First-principles data

NaRb₅SOTe (P4mm, tetragonal) by LDA → E_form -1.08 eV atom⁻¹